Calculated properties

formula  symmetry  system  expt.  functional  remark  result
Gd2Pd6In  P-3m1  +0.75% uniaxial strain along [0001]  -  PBEsol  -  cell volume per atom 18.6 Å^3/atom
LiCuSnTe3  P21/m  -  -  PET-OMAD-S (machine-learned potential)  without LO-TO splitting  maximum zone-center phonon frequency (no LO-TO splitting) 244 cm⁻¹
MgInGaTe4  I-4  -  -  MACE-MPA-0 (machine-learned potential)  -  modulus of rigidity (Hill average) 14.24 GPa; VRH Young's modulus 36.33 GPa; stiffness matrix element C11 37.17 GPa; stiffness matrix element C12 20.61 GPa; stiffness matrix element C13 21.84 GPa; stiffness matrix element C33 40.77 GPa
CsRbH2Cl4  I422  1 GPa  -  LDA  -  electron band mass 0.41 m_e
RhNi4  I4/mmm  -  -  TASK  -  average DOS within approximately ±0.2 eV of the Fermi level 1.230 states/eV per atom; DOS spin polarization near E_F -75.81 %; maximum local spin moment 0.860 μ_B
NbNiSi  Imma  -  -  BEEF-vdW  -  cell volume per atom 13.3 Å^3/atom
Ba3Ta2CrO9  P-3m1  +2% uniaxial deformation along [0001], cell otherwise fixed  -  r2SCAN-L  -  average DOS within approximately ±0.4 eV of the Fermi level 0.167 states/eV per atom; DOS spin polarization near E_F -59.12 %; maximum local spin moment 2.366 μ_B
InPbIO6  P312  -  -  PBEsol  -  bulk modulus B_0 92 GPa
Ce2Ir3PdSi4  P-4m2  -  -  LDA+U+SOC  -  net spin moment 0.01 μB/atom
NpIr2Si2  P4/nmm  +2.25% uniaxial deformation along [001], cell otherwise fixed  -  r2SCAN  not the ground state  average DOS within approximately ±0.2 eV of the Fermi level 0.776 states/eV per atom; DOS spin polarization near E_F 42.36 %; maximum local spin moment 3.506 μ_B; strain energy 7.876 meV per atom; tension-positive uniaxial stress 6.438 GPa
AuPd4In  Cmmm  -  -  HSEsol  -  average DOS within approximately ±0.2 eV of the Fermi level 0.249 states/eV per atom
Ag3TlTiS4  P-43m  -  -  WC  -  hole effective mass (harmonic mean over directions) 0.724 m_e
Mg2MnIBr5  Cm  spins alternating (001) planes  -  PBEsol0  -  maximum local spin moment 4.550 μ_B
NaOsBr6  R-3m  at 1 GPa  -  GAM  -  cell volume per atom 34.3 Å^3/atom
Ag2AuSb4  C2/m  (001)-plane biaxial strain: +1%, cell clamped out of plane  -  r2SCAN  doubtful: a control may not isolate what it is meant to, or may not be quite as described  average DOS within approximately ±0.2 eV of the Fermi level 0.484 states/eV per atom
CoNiPt2  P-6m2  -  -  SevenNet-l3i5 (machine-learned potential)  -  frequency of the lowest Γ-point optical mode (negative values denote imaginary frequencies) 37.00 cm⁻¹
fcc platinum  -  -  bulk modulus 278.3 GPa (300 K)  LDA  -  bulk modulus B_0 301 GPa
Mn3Fe4  I4/mmm  -  -  GAM  -  average DOS within approximately ±0.2 eV of the Fermi level 1.289 states/eV per atom; DOS spin polarization near E_F 50.79 %; maximum local spin moment 2.553 μ_B
FrKGaAgCl6  F-43m  -  -  RS-DDH  -  calculated minimum direct band gap 3.249 eV; median of the energy distribution of optical transitions 11.46 eV
Li2BeSnSe4  I-4  0.5 GPa  -  PBEsol  -  calculated minimum direct band gap 1.857 eV
VMnAl2  P4/mmm  +3% biaxial strain parallel to (001)  -  LDA  -  orbital contribution to the magnetic moment of the most magnetic element 0.045 μ_B; strain energy 12.10 meV per atom; average of the two in-plane principal stresses (tension taken as positive) 4.812 GPa
Co4Pt3Ni3  P3m1  -  -  EAM (force field)  -  cell volume per atom 12.2 Å^3/atom
CdCuTiSe4  I-4  -  -  SG4  -  cell volume per atom 24.1 Å^3/atom
RbAuC2  P4/mmm  -  -  SOGGA11  doubtful: it relaxed to a cell whose proportions differ from the given one's by over 8%  bulk modulus B_0 25 GPa
V5Te2  I4/mmm  at the lattice parameters of V5Se2  -  PBEsol+DMFT  -  max. long-lived d moment (PM state) 0.259 μ_B; highest instantaneous on-site magnetic moment of the d electrons 1.904 μ_B; quasi-particle mass in units of the bare band mass 1.273
La4AsS7  P-4m2  -  -  PBEsol  -  average DOS within approximately ±0.4 eV of the Fermi level 0.183 states/eV per atom; modulus of rigidity (Hill average) 44.75 GPa; VRH Young's modulus 114.5 GPa; stiffness matrix element C11 151.8 GPa; stiffness matrix element C12 68.50 GPa; stiffness matrix element C13 48.53 GPa
Ga3AlN3P  R3m  -1% biaxial strain parallel to (0001)  -  HSE06  -  cell volume per atom 12.9 Å^3/atom
VPt2S3Se3  Cm  at the lattice parameters of SnPt2S3Se3  -  LDA  -  net spin moment 0.13 μB/atom
Ru4Rh2NiAl7  C2/m  3 GPa  -  HSE06  -  calculated energy gap 0.00 eV
LuYMg6  P4/mmm  -  -  PET-OMAD-S (machine-learned potential)  -  cell volume per atom 24.3 Å^3/atom
Mg4Pd3Au  R-3m  -  -  HSE06  -  average DOS within approximately ±0.2 eV of the Fermi level 0.298 states/eV per atom
H-type lanthanum disilicate  -  +1.6% uniaxial deformation along [010], cell otherwise fixed  -  PBEsol  -  strain energy 1.693 meV per atom; tension-positive uniaxial stress 2.554 GPa